First-principles data

trigonal BrGeP (space group P3m1, no. 156) was studied in r²SCAN+rVV10, where its E_form equals -0.26 eV/atom.